Calculated properties

Q: What does DFT-HSE06 give for B2 Co1 La1 Ru1 (I-4m2)?
A: The density of states within about 0.4 eV of the Fermi energy is 0.211 states/eV per atom.

Task: estimate the MACE-MPA-0 (machine-learned potential) result for Cr3 N7 Ti2 Zr2 (R3m).
Answer: bulk elastic modulus 216 GPa

Task: estimate the DFT-PBEsol result for a tellurium dopant on a bromine site (TeBr) (site 2 of 3) in Au1 Br5 La4 (C2/m) (1 in 15) (remark: doubtful: it relaxed to a cell whose proportions differ from the given one's by over 8%).
Answer: substitutional energy 1.09 eV

Task: estimate the optB88-vdW result for La1 Rh6 Sn4 (P-6m2).
Answer: density of states within about 0.4 eV of the Fermi energy 0.500 states/eV per atom

Q: What does DFT (LDA) give for Au1 Cu4 U1 (F-43m) (remark: not the ground state)?
A: The density of states within about 0.4 eV of the Fermi energy is 1.497 states/eV per atom, the spin polarisation in the vicinity of the Fermi level is 66.55 % and the maximum local spin moment is 1.182 μ_B.

Task: estimate the DFT-HSE06 result for Co1 Ni3 Pd3 (Imm2) (remark: doubtful: the cells may be in different spin or electronic states, so their differences needn't come from the stated change).
Answer: density of states within about 0.4 eV of the Fermi energy 0.349 states/eV per atom and spin polarisation in the vicinity of the Fermi level -41.47 %

Q: What does DFT-PBEsol give for In1 Ni4 Sn6 (1 0 0) (I-42m) (10.1 Å film)?
A: The density of states within about 0.2 eV of the Fermi energy is 0.588 states/eV per atom.

Q: What does DFT-PBEsol give for Ga2SbAs (Cmmm)?
A: The theoretical band gap is 0.00 eV.
Experiment gives GaAs0.5Sb0.5 (alloy, F-43m) a band gap of 0.81 eV.